First-principles data

## gallium scandium oxide GaScO3 [R3]
PET-MAD-S 1.6 (machine-learned potential) results
bulk elastic modulus: 170 GPa

## In3GaAs4 [Pmm2]
r2SCAN+rVV10 results
bulk elastic modulus: 63 GPa